Computed values

## titanium nickel palladium silicide Ti₅NiPd₂Si₈ in Pm
MACE-MPA-0 (machine-learned potential) results
formation energy: -0.53 eV per atom

## Bi₄Sb₂Te₉ in C2/m, ultrathin sheet, 1 layer thick
PET-OMAD-S+D3(BJ) (machine-learned potential) results
formation energy: -0.04 eV per atom

## lead cadmium telluride PbCdTe₂ in R3m, ultrathin sheet, 1 layer thick
DFT-LDA results
formation energy: -0.08 eV per atom

## indium aluminum nitride InAl₂N₃ in Cm
PBE+D3 results
formation energy: -0.95 eV per atom

## Cu2BiSbS4 in Pmn21
PET-OMAD-S (machine-learned potential) results
formation energy: -0.31 eV per atom

## NaBaIn2GaP4 in P-42m
DFT-LDA results
remark: doubtful: it includes the strain energy of another functional's geometry
formation energy: -0.16 eV per atom

## niobium molybdenum tungsten selenide NbMo₂WSe₈ in Pmm2
r2SCAN+D3(BJ) results
formation energy: -0.77 eV per atom

## Pd₆SiGe₂ in P6̄
DFT (r2SCAN) results
remark: doubtful: it includes the strain energy of another functional's geometry
formation energy: -0.57 eV per atom

## Pb2Sn2Te3Se in I4/mmm
DFT (PBEsol) results
formation energy: -0.34 eV per atom

## tantalum tin selenide Ta₂SnSe₆ in C2/m, ultrathin sheet, 1 layer thick
PBE+D3(BJ) results
formation energy: -0.48 eV per atom

## Co3Pd2 in I4/mmm
DFT (PBE) results
remark: doubtful: it includes the strain energy of another functional's geometry
formation energy: 0.08 eV per atom

## orthorhombic tungsten ditelluride
PBE+D3(BJ) results
formation energy: -0.09 eV per atom
measured: formation enthalpy -38 kJ/mol (single crystal, 298.15 K, fluorine combustion calorimetry)